Calculated properties

one Cl2 molecule on free-standing monolayer h-BN with a triangular 16-atom hole (ten B and six N) whose 12 rim atoms are replaced by O (the relaxed defect's two sides differ, and one is called the upper, in its physisorption well on the way in from above) was studied in r2SCAN+rVV10, where its max. atomic displacement (sheet) equals 0.04 Å and its total magnetization equals 0.00 μB.